Computed values

Q: What does GGA-PBEsol give for the (11-20) surface of TiHfCN [R3m] (9.4 Å film)?
A: The mean nearest-neighbour distance is 2.087 angstrom, the extent of the slab's atomic coordinates along the surface normal is 7.831 angstrom and the minimum interatomic distance is 1.993 angstrom.

Task: estimate the HSEsol result for PtSe₂O₅ [#15].
Answer: calculated energy band gap 2.22 eV

Task: estimate the GGA-PBE result for the neutral O vacancy (next to 1 Si) in Zr₂GeSiO₈ [#82] (24-site supercell).
Answer: calculated widest band gap in the vicinity of the Fermi level 2.092 eV and calculated energy separation between the highest filled and lowest empty states 2.092 eV

Task: estimate the GGA-PBE result for Mg3ZnCd2S3Se3 [P31m] (remark: doubtful: it includes the strain energy of another functional's geometry).
Answer: mixing energy relative to MgCdSSe and MgZnSSe in the P3m1 structure -4.047 meV/atom